crystal	symmetry	case	functional	surface energy [J/m2]
Mg<sub>8</sub>Ga	I4/mmm, No. 139	(001)-oriented surface, 4.4 Å thick	DFT-PBEsol	0.77